Simulation summary

bare wurtzite ZnO(10-10), reaction MoO2Cl* → MoO2* + Cl* (further dissociation; following MoO2Cl2 → MoO2Cl* + Cl*; the grafted Mo is bonded to two O of the surface), 1.34 nm² cell by RPBE//r²SCAN+rVV10 (remark: not checked against measurements) → energy change of the reaction -0.18 eV, reaction energy for forming the product at the most favourable site found -0.57 eV